{"formula": "UPS", "sg": "P4/nmm", "case": "neutral P-on-S antisite, 24-atom cell", "xc": "HSE12", "net spin magnetization integrated over the cell [Bohr magnetons]": 17.48, "largest single-site spin moment (m_max) [Bohr magnetons]": 2.328}
{"formula": "Ca₂RuAgO₆", "sg": "R3", "case": "potassium-on-calcium substitution (KCa) (site 1 of 2), 1 in 14", "xc": "MS-B86bl", "net spin magnetization integrated over the cell [Bohr magnetons]": 6, "largest single-site spin moment (m_max) [Bohr magnetons]": 1.353}
{"formula": "Li₃VF₆", "sg": "C2/c", "case": "neutral vanadium on the lithium site (site 5 of 5), 60-atom cell", "xc": "r²SCAN+rVV10", "net spin magnetization integrated over the cell [Bohr magnetons]": 16, "largest single-site spin moment (m_max) [Bohr magnetons]": 2.233}
{"formula": "α-As₂Te₃", "case": "niobium-on-arsenic substitution (NbAs) (3-fold site), 1 in 12", "xc": "rVV10", "remark": "doubtful: the moment doesn't fit the electron count, so bands are partly filled on this k-mesh", "net spin magnetization integrated over the cell [Bohr magnetons]": 0.962, "largest single-site spin moment (m_max) [Bohr magnetons]": 0.526}
{"formula": "In₂Te₅", "sg": "P1", "case": "carbon-on-indium substitution (CIn) (site 2 of 2), 1 in 8", "xc": "r²SCAN+rVV10", "remark": "doubtful", "net spin magnetization integrated over the cell [Bohr magnetons]": 0.333, "largest single-site spin moment (m_max) [Bohr magnetons]": 0.049}
{"formula": "BaAl₂O₄", "sg": "P6₃22", "case": "arsenic-on-oxygen substitution (AsO) (5-fold site), 12.5% As", "xc": "PBEsol", "net spin magnetization integrated over the cell [Bohr magnetons]": 1, "largest single-site spin moment (m_max) [Bohr magnetons]": 0.431}
{"formula": "ordered Cs₀.₅Rb₀.₅MgBi", "sg": "P4mm", "case": "neutral bismuth vacancy (VBi) (site 2 of 2), 48-atom cell", "xc": "MS0", "remark": "doubtful", "net spin magnetization integrated over the cell [Bohr magnetons]": 0.478, "largest single-site spin moment (m_max) [Bohr magnetons]": 0.009}
{"formula": "YAgS₂", "sg": "P2₁2₁2₁", "case": "zirconium-on-yttrium substitution (ZrY), 25% Zr", "xc": "HSE06", "remark": "doubtful", "net spin magnetization integrated over the cell [Bohr magnetons]": 0.333, "largest single-site spin moment (m_max) [Bohr magnetons]": 0.158}